First-principles data

PET-OMat-S (machine-learned potential) predicts that the (100) face of AuBr6Cs2Mn (I4/mmm) (thickness t = 3.9 Å) has a surface energy of 0.1 J/m2.
DFT-PBEsol predicts that the (11-20) surface of Hg2Zn2S3Te (P3m1) (10.1 Å film) has a surface energy of 0.1 J/m2.
DFT-PBEsol gives the (001) face of Ni4P2Sr (P42/mnm) (thickness t = 3.5 Å) a surface energy of 1.3 J/m2.
vdW-DF3-opt1 predicts that the (10-10) surface of Sc2ZrO (P63/mmc) (10.9 Å film) (remark: doubtful: it includes the strain energy of another functional's geometry) has a surface energy of 1.8 J/m2.
DFT-r2SCAN gives the (10-10) surface of ScCuGe (P-62m) (5.6 Å film) a surface energy of 1.8 J/m2.
DFT-HSE06 gives the (10-10) face of La2Sc (R32) (thickness t = 3.6 Å) (remark: doubtful: it includes the strain energy of another functional's geometry) a surface energy of 0.9 J/m2.
DFT-r2SCAN gives the (100) surface of Ag2SnSTe2 (Cmc21) (19.9 Å film) a surface energy of 0.1 J/m2.
DFT-r2SCAN predicts that the (001) face of MoNiP (Pnma) (thickness t = 10.4 Å) has a surface energy of 2.0 J/m2.
optB88-vdW predicts that the (100) surface of NaBaAgSnSe4 (I-4) (7.4 Å film) (remark: doubtful: it includes the strain energy of another functional's geometry) has a surface energy of 0.4 J/m2.
r2SCAN+rVV10 predicts that the (100) face of AgSe2Y (P-421m) (thickness t = 6.6 Å) (remark: doubtful: it includes the strain energy of another functional's geometry) has a surface energy of 0.7 J/m2.
DFT-PBEsol gives the (110) face of Bi3CuO6 (P2/m) (thickness t = 6.3 Å) a surface energy of 0.4 J/m2.
DFT-HSE06 predicts that the (010) surface of Zr3Zn4In2 (C2/m) (4.4 Å film) (remark: doubtful: it includes the strain energy of another functional's geometry) has a surface energy of 1.3 J/m2.
HSEsol predicts that the (0001) surface of Ti2VMo2 (R-3m) (13.5 Å film) (remark: doubtful: it includes the strain energy of another functional's geometry) has a surface energy of 2.7 J/m2.
BEEF-vdW gives the (100) face of GeLaTa (P4/nmm) (thickness t = 10.1 Å) (remark: doubtful: it includes the strain energy of another functional's geometry) a surface energy of 1.5 J/m2.
DFT-r2SCAN gives the (100) surface of Ta2SnSe4 (Imm2) (3.4 Å film) a surface energy of 0.8 J/m2.
DFT-HSE06 gives the (101) face of ordered Ta0.1Nb0.9 (P4/mmm) (thickness t = 6.4 Å) (remark: doubtful: it includes the strain energy of another functional's geometry) a surface energy of 2.6 J/m2.
rMS-RPBEl predicts that the (110) surface of Fr2Te3 (Cmc21) (6.9 Å film) (remark: doubtful: it includes the strain energy of another functional's geometry) has a surface energy of 0.0 J/m2.
DFT (LDA) predicts that the (0001) face of BaMg3 (P63/mmc) (thickness t = 10.7 Å) (remark: doubtful: it includes the strain energy of another functional's geometry) has a surface energy of 0.6 J/m2.
r2SCAN+rVV10 gives the (010) face of Pb4Se2SnTe3 (Imm2) (thickness t = 6.3 Å) (remark: doubtful: it includes the strain energy of another functional's geometry) a surface energy of 0.2 J/m2.
PET-OMat-S (machine-learned potential) predicts that the (110) surface of La5As4S (I4/mmm) (9.1 Å film) has a surface energy of 0.6 J/m2.
BEEF-vdW predicts that the (11-20) face of AgCo3Ni2 (P-6m2) (thickness t = 7.6 Å) (remark: doubtful: it includes the strain energy of another functional's geometry) has a surface energy of 1.7 J/m2.
DFT-PBEsol predicts that the (10-10) surface of Co3AuSn2 (P-3m1) (11.2 Å film) has a surface energy of 1.5 J/m2.
r2SCAN+rVV10 predicts that the (100) surface of Ti4Fe (I4/m) (14.1 Å film) has a surface energy of 2.7 J/m2.
HSEsol gives the (100) face of ordered In0.8Ga0.2N (Imm2) (thickness t = 5.2 Å) (remark: doubtful: it includes the strain energy of another functional's geometry) a surface energy of 1.7 J/m2.